SrLu2O4 (strontium lutetium oxide) (No. 62)
functional: r2SCAN
remark: without LO-TO splitting
top optical phonon: 621 cm⁻¹